{"formula": "reaction W(CH3)6(g) + (CH3)2NNH2(g) → W(s) + CH3NCH2(g) + HCN(g) + 5 CH4(g)", "xc": "ωB97M(2) with measured sublimation enthalpies", "remark": "the same calculation in ωB97M-V missed its lab check", "ΔH(298 K) of reaction [eV]": -4.88}
{"formula": "the reaction 1/8 [Al(N(CH3)2)3]2(g) + Cu(P(CH3)3)Cp(g) + 1/4 H2(g) → Cu(s) + 1/4 Al(N(CH3)2)2Cp(g) + 3/4 CpH(g) + P(CH3)3(g) + 1/4 CH3NCH2(g)", "xc": "ωB97M(2) with measured sublimation enthalpies", "remark": "the same calculation in ωB97M-V missed its lab check", "ΔH(298 K) of reaction [eV]": 0.85}